Within HSE06 on r2SCAN+rVV10 geometries, perovskite-phase BaTiO$_{3}$ with Y occupying 2 of the Ba sites and Al occupying 2 of the Ti sites in 8 formula units (single SQS, relaxed to zero stress) (remark: not checked against measurements) is found to have a total energy relative to the perovskite end members (0.75 BaTiO$_{3}$ + 0.25 YAlO$_{3}$) of 330.0 meV per formula unit.